Task: estimate the r2SCAN result for palladium incorporated on the ruthenium sublattice (Pd_{Ru}) in V2Ru [I4/mmm] (1 in 9).
Answer: lattice parameter along the a axis 2.964 Å, lattice constant c 9.054 Å, average distance from the dopant site to its 8 nearest neighbors 2.630 Å and volume change per atom 0.519 %

Q: What does SevenNet-l3i5 (machine-learned potential) give for a neutral Ge vacancy in SnGe2SiO8 [Cmmm] (24-atom cell, from the pure elements)?
A: The formation enthalpy is 10.27 eV.

Q: What does r2SCAN give for the (010) surface of Zr2CoS4 [Cm] (8.9 Å film) (remark: doubtful)?
A: The electron affinity χ is 4.54 eV.

Q: What does BEEF-vdW give for a neutral vacant nickel site (Va_{Ni}) (next to 6 Ag and 6 Ni) in Ni7Ag2 [P-31m] (27-atom cell)?
A: The D(E) averaged from about 0.4 eV below to about 0.4 eV above E_F is 1.435 states/eV per atom, the DOS spin polarization near E_F is -67.33 % and the maximum local spin moment is 0.654 μB.